r2SCAN predicts that KBa2OsO6 [P21/c, #14] (remark: the crystal is unstable) has an O2 release energy of 3.12 eV per molecule.

r2SCAN+U predicts that Sr2VO4 [I4/mmm, #139] (species: O2) has an O2 release energy of 8.70 eV per molecule and a first-stage gravimetric O2 release capacity of 2.8 %.

r2SCAN gives BiCd4O(BO3)3 [Cm, #8] an O2 release energy of 4.35 eV per molecule and a first-stage gravimetric O2 release capacity of 1.7 %.

r2SCAN gives cesium chromate (Cs2CrO4) [Cmc21, #36] (remark: the crystal is unstable) an O2 release energy of 5.18 eV per molecule.

r2SCAN+U gives rubidium chromate (Rb2CrO4) [P-3m1, #164] (remark: the crystal is unstable) an O2 release energy of 4.81 eV per molecule.

r2SCAN predicts that double perovskite barium magnesium rhenium oxide has an O2 release energy of 6.74 eV per molecule and a first-stage gravimetric O2 release capacity of 8.3 %.

r2SCAN gives Cs3CuRhO5 [C2/m] (species: O2) an O2 release energy of 2.43 eV per molecule and a first-stage gravimetric O2 release capacity of 1.2 %.

r2SCAN gives CaPbLa2O6 [P21/c, #14] (remark: the crystal is unstable) an O2 release energy of 1.62 eV per molecule.

r2SCAN predicts that corundum-type thallic oxide (remark: the crystal is unstable) has an O2 release energy of 1.67 eV per molecule.

r2SCAN predicts that pyrite-type rhodium dioxide (remark: the crystal is unstable) has an O2 release energy of 1.87 eV per molecule.

r2SCAN gives Sr2GdBiO6 [P21/c, #14] an O2 release energy of 2.85 eV per molecule and a first-stage gravimetric O2 release capacity of 2.5 %.

r2SCAN gives Ba2EuSbO6 [Fm-3m] an O2 release energy of 6.54 eV per molecule and a first-stage gravimetric O2 release capacity of 7.4 %.